Simulation summary

Within DD-PBE0 on HSE06 geometries, aluminum-site ruthenium in wurtzite AlN (charge +2, spin 1/2, about Cs symmetry, nucleus: N with 1 Ru at 1.86 Å and 3 Al at 1.96 to 2.01 Å, 1.86 Å from the atom with the most spin) is found to have an a_iso(¹⁴N) of 0.57 MHz, a ¹⁴N anisotropic hyperfine constant b (A∥ = a + 2b) of 5.76 MHz, a quadrupolar coupling constant CQ for nitrogen-14 of 1.92 MHz and an atomic spin population (Voronoi partitioning) of 0.090 electrons. Within HSE06 hybrid DFT, gallium-site lithium paired with gallium-site zinc in wurtzite GaN (space group P6_3mc) (charge -1, spin 1, about Cs symmetry, nucleus: N with 3 Ga at 1.91 to 1.92 Å and 1 Zn at 2.03 Å, 5.32 Å from the atom with the most spin) is found to have an a_iso(¹⁴N) of 4.72 MHz, a ¹⁴N anisotropic hyperfine constant b (A∥ = a + 2b) of 2.02 MHz, a quadrupolar coupling constant CQ for nitrogen-14 of -0.43 MHz, a ηQ of 0.49, an atomic spin population (Voronoi partitioning) of 0.075 electrons and a Ns↑ − Ns↓ in the atom's PAW sphere of 0.004 electrons.